First-principles data

Calculations on NdCoAl4 in Pmma with DFT-r2SCAN yield an enthalpy of formation of -0.51 eV per atom. With r²SCAN+rVV10, we obtain for La3GdO in Pm-3m an enthalpy of formation of -1.26 eV per atom. Calculations on Ga4CdSb4Se in R3m, no. 160 with rev-vdW-DF2 yield an enthalpy of formation of -0.22 eV per atom. With DFT-r2SCAN, we obtain for BaP2 in P21/c, no. 14 an enthalpy of formation of -1.00 eV per atom. With r²SCAN+D4, we obtain for bismuth antimonide (BiSb) in R3m, no. 160 an enthalpy of formation of -0.01 eV per atom. With DFT-r2SCAN, we obtain for gadolinium tantalate (GdTaO4) in P2/c, no. 13 an enthalpy of formation of -3.51 eV per atom. With r²SCAN+rVV10, we obtain for Sc5P3 in P63/mcm an enthalpy of formation of -1.34 eV per atom. Calculations on HgMg2Te3 in Cc, no. 9 with r²SCAN+rVV10 yield an enthalpy of formation of -0.73 eV per atom.